First-principles data

| Compound | Symmetry | Case | Functional | Remark | Result |
|---|---|---|---|---|---|
| amorphous In-Ga-Zn-O (In:Ga:Zn = 3:1:2) | - | O atom (bonded to 1 In, 1 Ga and 2 Zn at 1.95 to 2.24 Å), defect-free, melt-quenched sample 2 | r²SCAN with semicore states | such values missed their lab check; a learned potential made the glass | NQCC C_Q for ¹⁷O 1.44 MHz |
| Cl⁺ fragment ion production via e⁻ + Ga(GeH$_3$)Cl$_2$ → Ga(GeH$_3$)Cl + Cl⁺ + 2e⁻ in the gas phase | - | - | B2GP-PLYP-D3(BJ)//ωB97X-D3(BJ) | not checked against measurements | minimum energy thermochemically required for the reaction at 0 K 17.11 eV |
| F occupying the oxygen site in a-Ga$_2$O$_3$ | - | O site originally coordinated by three Ga atoms at 1.82, 1.91 and 1.95 Å | HISS | a learned potential made the glass; not checked against measurements; one site in one model; the ion has left its site, so it's more like an interstitial near a neutral vacancy | E$_{CBM}$ - E(+/-) 0.03 eV |
| gas-phase dissociative ionization e⁻ + Ti(OMe)3(SMe) → Ti(OMe)2(SMe) + OCH3⁺ (rearranged) + 2 e⁻ | - | - | r²SCAN-D4//ωB97X-D3(BJ) | not checked against measurements | minimum energy thermochemically required for the reaction at 0 K 11.59 eV |
| cadmoselite (CdSe) | - | In dopant on a Cd site (In$_{\mathrm{Cd}}$) | r²SCAN+rVV10 | - | d$_{min}$(In–Se), q = +1 2.59 Å; off-center displacement of In (charge state +1) 0.01 Å |
| GaN (gallium nitride) | P6$_3$mc, no. 186 | boron on the gallium sublattice at a threading mixed dislocation with b = 1/3⟨11-23⟩, 1/3⟨11-23⟩(1-100) slip system, dislocation line along [0001], lowest-energy core configuration found, 1 defect per 10.4 Å of dislocation length | HSE06 on r²SCAN geometries | not checked against measurements | thermodynamically stable defect charge state at the core, midgap Fermi level 0.00 e; thermodynamically stable defect charge state in bulk, midgap Fermi level 0.00 e |
| Cu–Pb pair (neutral atoms, isolated) | - | lowest state found, referenced to the free atoms | scalar-relativistic LDA | not checked against measurements | interatomic potential at 0.35 Å 8307.1 eV; interatomic potential at 0.4 Å 5696.5 eV; interatomic potential at 0.45 Å 4030.6 eV; interatomic potential at 0.5 Å 2895.9 eV; interatomic potential at 0.6 Å 1526.1 eV; interatomic potential at 0.7 Å 851.7 eV |
| bare Ru(0001) surface | - | RuO4 adsorbed on a full inhibitor layer of (dimethylamino)trimethylsilane (bound by SiMe3(NMe2) → SiC5H14N* + ½ H2; 1.9 per nm²), 1.57 nm² slab cell, gas phase at 10 Pa | transition-state theory on rev-vdW-DF2//r²SCAN+rVV10 | not checked against measurements; the inhibitors move aside, over an unknown barrier; with estimated vibrations | lg θ$_{eq}$ for molecular adsorption at 250 °C, with no reactions considered 0.0 |
| ZrO$_2$ (polar orthorhombic, No. 29) doped with Y and Nb on 3.12% and 3.12% of the cation sites respectively | - | zero stress, one Zr$_{30}$YNbO$_{64}$ SQS supercell, coherent switching path through the t-phase | PBEsol | not checked against measurements | ferroelectric switching energy barrier 37.1 meV per formula unit; energy offset of the reversed-polarization state from the starting state, without dopant migration -1.7 meV per formula unit; half the switched polarization along c 54.1 μC/cm² |
| AlMe3 adsorbed on TiN(111), with a full layer of O in the places of the next N, and H on one O in three | - | 1.08 intact molecules per nm² | r²SCAN+rVV10 | an idealized termination | E$_{def}$,surf 0.27 eV; E(adsorbate in adsorbed geometry) − E(relaxed free adsorbate) 0.73 eV; adsorbate-surface interaction energy E$_{int}$ at the adsorbed geometry -2.70 eV; nonlocal dispersion contribution to the adsorption energy -0.43 eV |
| Sr-Cd compound SrCd$_2$ | Imma, no. 74 | structure optimized with r2SCAN, axes chosen so that c > b > a | HSE06 | - | v$_F$ (Fermi-surface average) 6.77 ×10⁵ m/s |
| 4H-SiC | - | interstitial C (C$_{\mathrm{i}}$), 4H polytype, charge 0, spin 1, about Cs symmetry, nucleus: C with 1 C at 1.36 Å and 2 Si at 1.78 Å, part of the defect and with the most spin | r²SCAN on HSE06 geometries | - | atomic spin population (Voronoi partitioning) 0.666 electrons |
| gaseous [Mo(NMe2)5]2 | - | - | PBE0-D3(BJ) | a ground state's spin is unsure | shortest Mo-N distance, centre to ligand 1.959 Å; upper end of the range of central Mo to ligand N distances 2.019 Å; intrinsic atomic orbital partial charge on the central molybdenum 1.42 e; net atomic charge of the central molybdenum atom by Bader partitioning 2.24 e; separation of the two central atoms 6.316 Å |
| amorphous In-Ga-Zn oxide (In:Ga:Zn = 3:2:1) | - | O atom (bonded to 4 In; 2.66 Å from the defect) at an O vacancy holding one H (charge +1; as H on metal; the missing O was bonded to 2 In and 2 Ga; nearest metals Ga at 2.1 Å, In at 2.2 Å, In at 2.2 Å, Ga at 2.4 Å and In at 3.5 Å) | HSE06 on r²SCAN geometries | such values missed their lab check; a learned potential made the glass | NQCC C_Q for ¹⁷O -2.02 MHz |
| bare RuAl(110) | - | C atom (in C6H18N3Si; bonded to 3 H and N; one of 6 alike) of reacted SiH(NMe2)3 (split into C6H18N3Si (on Ru) and H (on Ru)), coverage 1.00 per nm² | r²SCAN on r²SCAN+rVV10 geometries | other products may be lower; the hole is probably overscreened in this small cell; a charge-transfer final state, so the main line may lie higher | final-state Bader charge of C, including the core-hole charge -0.74 e; increase in the adsorbate's Bader electron population with the core hole (an overestimate of the charge transfer) 0.63 |
| single Ru adatom on Cu(100) with Mn in a quarter of its top layer | - | - | transition-state theory on r²SCAN+rVV10 with PBEsol's prefactor | not checked against measurements; functionals disagree on its spin; the added element's arrangement is assumed; the prefactor is assumed, and may be tenfold off | rate constant k$_{ex}$(25 °C) per path for exchange with a surface atom 9e-06 s⁻¹; rate constant k$_{ex}$(100 °C) per path for exchange with a surface atom 0.031 s⁻¹; rate constant k$_{ex}$(250 °C) per path for exchange with a surface atom 330 s⁻¹; rate constant k$_{ex}$(400 °C) per path for exchange with a surface atom 58000 s⁻¹ |
| gas-phase reaction Si(NHMe)(NMe2)3 → SiH(NMe2)3 + HN=CH2 | - | - | r²SCAN-D4//PBE0-D3(BJ) | not checked against measurements | 298 K reaction enthalpy 181.2 kJ/mol |
| gas-phase reaction Ru(CH2CHCHCH2)(PhEt) → Ru(PhEt) + CH2CHCHCH2 | - | PhEt: ethylbenzene | PBE0-D3(BJ) | not checked against measurements | ΔH$_r$(T = 298 K) 348.3 kJ/mol; ΔrS at 298 K, 1 bar 212 J/(mol K) |
| gaseous InMe2(OSiH3) | - | name: dimethyl(siloxo)indium | binary-encounter-Bethe (BEB) theory on Hartree-Fock orbitals with an ωB97M-V threshold | not checked against measurements | maximum of the total ionization cross section σ$_{ion}$(E) for electron collisions 15.1 Å²; electron ionization (EI) cross-section peak energy 76 eV |
| AlMe2Cl adsorbed on α-cristobalite SiO2(101) with 4.9 OCH3 per nm² | - | 0.61 intact molecules per nm² | rev-vdW-DF2//r²SCAN+rVV10 | not checked against measurements; distant slab atoms move, so it may depend on the cell's size; at best metastable, as a reacted form is lower in r2SCAN+rVV10 | adsorption energy relative to half a free dimethylaluminum chloride molecule, [AlMe2Cl]2 -0.36 eV |
| β-Ga2O3 (C2/m) with Cl on 5.56% of the O sites (3.2×10²¹ cm⁻³) | - | periodic array of neutral dopants, site beside 3 Ga (1 of them tetrahedral), at the undoped r2SCAN lattice, no spin-orbit coupling | HSE06 on r²SCAN geometries | not checked against measurements | Fermi level relative to the conduction band minimum of the undoped host at the same electron concentration with a jellium background 2.039 eV |
| bare W(110) surface | - | reaction HfCl4 → HfCl3* + Cl* at a full inhibitor layer of butyl(dimethylamino)dimethylsilane (bound by SiMe2(nBu)(NMe2) → SiC8H20N* + ½ H2; 2.0 per nm²), less one molecule per cell,, 1.48 nm² slab cell, gas phase at 10 Pa | transition-state theory on r²SCAN+rVV10 | not checked against measurements; from a constrained structure, not a true saddle; the rate leaves out the wait in a deeper state, so may be far too fast; the top may be a constrained point on the way into the layer; with estimated vibrations | log10(r$_{net}$ / s⁻¹) per site at 150 °C, competing reactions neglected 4.0; log10(r$_{net}$ / s⁻¹) per site at 250 °C, competing reactions neglected 3.4; log10(r$_{net}$ / s⁻¹) per site at 350 °C, competing reactions neglected 2.9 |
| free-standing ZrO$_2$ slab (parent phase: polar orthorhombic Pca21, orientation: (100), cation layers: 6) | - | polar axis ∥ c, double-sided HCl adsorption at 1 per 26 Å² per face | one-shot HSE06 on r²SCAN+rVV10 orbitals and geometries | not checked against measurements; sensitive to the arrangement of H | ionisation energy minus that of the adsorbate-free film (taken from the bulk valence band edge, mean of both sides) 0.65 eV |
| gas-phase reaction MnCl(CO)5 → MnCl(CO)4 + CO | - | - | a collision-limit estimate on ωB97M(2)//PBE0-D3(BJ) | not checked against measurements | log10 k$_∞$ (s⁻¹), upper bound, 200 °C 4.2; log10 k$_∞$ (s⁻¹), upper bound, 300 °C 6.7; log10 k$_∞$ (s⁻¹), upper bound, 400 °C 8.4 |
| Os | P63/mmc | Si on Os's site | r2SCAN | - | Si Bader charge 0.63 e; magnetic moment on the Si atom 0.0 Bohr magnetons; relaxation volume -1.1 Å3; shortest silicon-osmium distance 2.68 Å |
| capture of a free electron by vapor-phase CHF$_2$OCH$_3$ with dissociation to CHF$_2$O⁻ + CH$_3$ | - | parent molecule: difluoromethyl methyl ether | ωB97M-V//ωB97X-D3(BJ) | not checked against measurements | minimum energy thermochemically required for the reaction at 0 K 0.21 eV |
| gaseous CF2BrCF2Br | - | name: 1,2-dibromotetrafluoroethane | ωB97M-V//ωB97X-D3(BJ) | - | positive-ion energy change on relaxing from the neutral's geometry -0.95 eV |
| [In(C$_4$H$_4$O$_6$)(H$_2$O)$_4$]⁺ dissolved in water | - | octahedral, singlet, ligand bound by 1 alcohol O and 1 carboxyl O, protonated at alcohol O and carboxyl O; ligand, in any protonation state: L-tartrate | ωB97M-V/SMD//B3LYP-D4 with no outer waters | - | intrinsic atomic orbital (IAO) charge of the In atom 1.66 e; intrinsic atomic orbital charge on the L-tartrate ligand -1.33 e; average H2O ligand charge (IAO) 0.17 e; IAO charge on the most positive H 0.447 e |
| (Mg, Ta)-codoped w-GaN with Mg on 8.33% and Ta on 4.17% of cation sites | - | cell and ions relaxed to zero stress, single Ga$_{42}$Mg$_4$Ta$_2$N$_{48}$ SQS cell | HSE06 | the same calculation in r2SCAN+rVV10 missed its lab check | ε$_∞$ perpendicular to c 5.13; ion-clamped dielectric constant parallel to c 5.28 |
| gas-phase dissociative ionization e⁻ + AuMe3 → AuMe2⁺ + CH3 + 2 e⁻ | - | - | ωB97M-V//ωB97X-D3(BJ) | not checked against measurements | minimum energy thermochemically required for the reaction at 0 K 9.14 eV |
| Al adatom on Al-terminated D023 Al3Zr(001) | - | non-reconstructed surface, lowest-γ termination | r2SCAN | not checked against measurements; this ideal face wouldn't be stable in equilibrium | attempt frequency (Vineyard) 1.3 THz; magnitude of the imaginary frequency at the saddle point 0.5 THz |
| amorphous InGaZnO4 of low density (4.75 g/cm³) | - | In atom (neighbours O at 2.11, 2.11, 2.15, 2.16 and 2.24 Å; nearest metal Zn at 2.92 Å; 2.5 Å from the defect) at interstitial H (charge 0; as H on metal; nearest metals In at 2.3 Å, In at 2.5 Å, In at 2.6 Å, Ga at 2.7 Å and In at 2.8 Å) | r2SCAN | a learned potential made the glass; the structure isn't a minimum in HSE06; this form is never the stable one in HSE06 | site-projected s spin magnetisation (PAW sphere) -0.005 electrons; p contribution to the atom's net spin in its projector augmented-wave (PAW) sphere -0.005 electrons; l = 2 spin population in the atom's PAW augmentation sphere 0.002 electrons |